When a (100)-oriented surface of Rb$_{2}$S$_{3}$ (dirubidium trisulfide) (space group Cmc2$_{1}$) (14.7 Å thin film) is calculated with DFT (PBEsol), the calculated band gap is 1.32 eV. We ran DFT (PBEsol) on the (001) surface of α-Sr2VO4 (space group I4/mmm) (6.3 Å film) and found that its magnetic moment is 0.11 Bohr magnetons per atom. When a (10$\bar{1}$0)-oriented surface of PdCo$_{2}$ (space group P6$_{3}$/mmc) (10.9 Å thin film) is calculated with DFT (PBE), the magnetic moment is 1.37 Bohr magnetons per atom. We ran RPBE on a neutral Cd vacancy in MgCdZnO3 (space group P3m1) (24-atom cell, from the pure elements) (remark: doubtful: it includes the strain energy of another functional's geometry) and found that its energy of formation is 2.78 eV. We ran PBEsol+D3 on the (10-10) surface of MgZn5O6 (space group P31m) (4.9 Å film) (remark: doubtful: it includes the strain energy of another functional's geometry) and found that its surface energy γ is 1.60 J/m². When boron replacing silicon (site 3 of 5) in PbSi$_{5}$C$_{6}$ (space group P3m1) (site fraction 1/15) is calculated with DFT (r2SCAN), the calculated widest gap in the density of states around E$_{F}$ is 0.587 eV and the calculated E$_{LUMO}$ − E$_{HOMO}$ is 0.000 eV. We ran SevenNet-l3i5 (machine-learned potential) on BaCeO$_{2}$F$_{2}$ (space group R3m) and found that its E$_{form}$ is -3.51 eV atom⁻¹. We ran HSE06@PBE on GeSi$_{5}$N$_{8}$ (space group R$\bar{3}$m) and found that its calculated widest gap in the density of states around E$_{F}$ is 3.707 eV and its calculated E$_{LUMO}$ − E$_{HOMO}$ is 3.707 eV. When GdAl$_{2}$GaO$_{6}$ (space group Cm) is calculated with MACE-MPA-0 (machine-learned potential), the volume is 11.9 Å³/atom. We ran DFT (PBEsol) on a (11$\bar{2}$0)-oriented surface of HfZrSe$_{4}$ (space group R$\bar{3}$m) (7.4 Å thin film) and found that its vacuum work function is 4.85 eV. We ran DFT (PBEsol) on a (11$\bar{2}$0)-oriented surface of BiAs (bismuth arsenide) (space group R3m) (16.7 Å thin film) (remark: doubtful: the k-points may have missed a band edge, or a crossing of bands) and found that its valence band maximum below the vacuum level is 4.64 eV. When a two-dimensional structure of GeO (germanous oxide) is calculated with hybrid DFT (HSE06), the calculated band gap is 3.66 eV. When a (100)-oriented surface of NbReSi$_{4}$ (space group C2/m) (4.0 Å thin film) is calculated with PET-OMat-S (machine-learned potential), the surface energy γ is 2.00 J/m². When a (110)-oriented surface of Li$_{4}$BaN$_{2}$ (space group I4$_{1}$/amd) (6.8 Å thin film) is calculated with DFT (PBEsol), the surface energy γ is 1.10 J/m². We ran HSE06@PBE on a neutral tellurium-on-selenium antisite defect (next to 3 W) in WMoSe$_{2}$Te$_{2}$ (space group P3m1) (24 atoms/cell) and found that its calculated widest gap in the density of states around E$_{F}$ is 1.095 eV and its calculated E$_{LUMO}$ − E$_{HOMO}$ is 1.095 eV. We ran DFT (PBE) on a 2D sheet of ordered MoSe0.5S0.5Te (remark: doubtful: the cell and its end members may not have kept one structure) and found that its mixing enthalpy ΔH$_{mix}$ with respect to MoSeTe and MoSTe in the same 2D structure is -2.754 meV/atom.